Computed values

When the ligand redistribution Ni(CH2CHCH2)2(g) + Ga(CH3)3(g) → Ni(CH2CHCH2)(CH3)(g) + Ga(CH2CHCH2)(CH3)2(g) is calculated with ωB97X-D3(BJ), the length of the reacting Ni–C bond in the first reactant is 1.97 Å, the Mayer bond order (MBO) of the reactive Ni–C bond in the first reactant is 1.75, the first reactant's Hirshfeld charge on nickel is 0.10 e, the length of the reacting Ga–C bond in the second reactant is 1.97 Å, the Ga–C Mayer bond order in the second reactant (reacting bond) is 1.03 and the charge on the gallium centre in the second reactant by Hirshfeld partitioning is 0.52 e.
We ran ωB97X-D3(BJ) on the transition state of the gas-phase protolysis Ni(CH2CHCH2)Cp + CH3CH2OH → Ni(CH3CH2O)Cp + CH3CHCH2 (reaction path with spin multiplicity 3) and found that its length of the Ni-C bond being cleaved is 2.17 Å, its MBO(Ni–C) for the breaking bond is 0.73, its length of the H-O bond being cleaved is 1.21 Å, its MBO(H–O) for the breaking bond is 0.42, its interatomic distance R(Ni-O) of the incipient bond is 1.92 Å and its MBO of the forming Ni–O bond is 0.51.